Crystal; Symmetry; System; Functional; Remark; Result
Si-III; -; substitutional Cr atom (Cr_Si), 1 in 64; DFT-LDA; doubtful: the moment doesn't fit the electron count, so bands are partly filled on this k-mesh; "total magnetization of the cell 2.27 Bohr magnetons; maximum local spin moment 2.294 Bohr magnetons"
GeS2; P42/nmc; Sc substituting for Ge, 1 in 8; rVV10; doubtful: the moment doesn't fit the electron count, so bands are partly filled on this k-mesh; "total magnetization of the cell 0.768 Bohr magnetons; maximum local spin moment 0.077 Bohr magnetons"
epsilon-Fe5Al8; -; Al-site Au (Au_Al) (12-fold site), 1 in 16; WC; doubtful; total magnetization of the cell 15.14 Bohr magnetons
monoclinic wolframite ScNbO4; -; Nb-site Te (Te_Nb), 1 in 4; r2SCAN meta-GGA; -; "total magnetization of the cell 1 Bohr magnetons; maximum local spin moment 0.157 Bohr magnetons"
α-HgS; -; Hg-site vanadium, 1 in 12; r²SCAN+rVV10; -; "total magnetization of the cell 3 Bohr magnetons; maximum local spin moment 2.477 Bohr magnetons"
tetragonal Cd7Se5Te2; I-4m2, tetragonal; neutral Cd-on-Te antisite defect (Cd_Te), 28-atom cell; DFT-LDA; doubtful: the moment doesn't fit the electron count, so bands are partly filled on this k-mesh; "total magnetization of the cell 0.528 Bohr magnetons; maximum local spin moment 0.146 Bohr magnetons"
monoclinic Al4N3P; Pm, monoclinic; P-site Si (Si_P), 1 in 4; r²SCAN+D3(BJ)-ATM; -; "total magnetization of the cell 1 Bohr magnetons; maximum local spin moment 0.069 Bohr magnetons"
TiBr2; -; Ti-site vanadium in a sheet, 8.33% V; DFT (PBEsol); -; "total magnetization of the cell 1 Bohr magnetons; maximum local spin moment 0.498 Bohr magnetons"
Ca8AuBi5; I-4; neutral Bi-on-Ca antisite (site 2 of 2), 28-atom cell; r2SCAN meta-GGA; -; "total magnetization of the cell 1 Bohr magnetons; maximum local spin moment 0.136 Bohr magnetons"
monoclinic Cu4In3AlO8; C2/m, monoclinic; neutral In vacancy (V_In) (site 1 of 2), 32-atom cell; r2SCAN meta-GGA; -; "total magnetization of the cell 3 Bohr magnetons; maximum local spin moment 0.352 Bohr magnetons"
monoclinic Ba2LuBiO6; C2/m, monoclinic; neutral Ba vacancy (V_Ba), 30-atom cell; optPBE-vdW; -; "total magnetization of the cell 1.999 Bohr magnetons; maximum local spin moment 0.155 Bohr magnetons"
PbBiO2F; P21/m; neutral F vacancy, 30-atom cell; r2SCAN meta-GGA; doubtful: the moment doesn't fit the electron count, so bands are partly filled on this k-mesh; "total magnetization of the cell 0.667 Bohr magnetons; maximum local spin moment 0.050 Bohr magnetons"